First-principles data

r2SCAN+rVV10 gives Nb<sub>3</sub>S<sub>4</sub> (space group P6<sub>3</sub>/m, No. 176) a computed bandgap energy of 0.00 eV. In experiments on Nb3S4 (P63/m), the band gap is 0 eV (a metal, no gap).
DFT (r2SCAN) gives RaPb<sub>2</sub>Cl<sub>6</sub> (space group Immm, No. 71) an ε<sub>inf</sub> of 3.73.
r2SCAN+rVV10 predicts that antifluorite Li<sub>2</sub>Se has a formation energy per atom of -1.42 eV/atom. In experiments on Li2Se (Fm-3m), the formation enthalpy is -420.1 kJ/mol (298 K).
DFT (r2SCAN) predicts that ordered Ba<sub>0.5</sub>Sr<sub>0.5</sub>Pd<sub>2</sub> (space group F-43m, No. 216) has a cell volume per atom of 20.9 Å³/atom.